Formula	Space group	Functional	abs(m_spin) on V (SOC) [Bohr magnetons]	Total spin moment (SOC included) [μB per formula unit]
Ta3VMn4	P4/mmm	r2SCAN	1.89	1.56